slab model of the antipolar orthorhombic Pbca Hf0.5Zr0.5O2 (011) surface (free-standing, 3 cation layers), indexing cell: 10.0 × 5.2 × 5.1 Å, cation order: alternating Hf/Zr planes, adsorbates: none by r²SCAN+rVV10 (remark: not checked against measurements; the film left that phase as it relaxed, and what it became depends on the search; the k-mesh can miss a band edge) → ionisation energy (mean of both faces) 7.08 eV, electron affinity (mean of both faces) 2.90 eV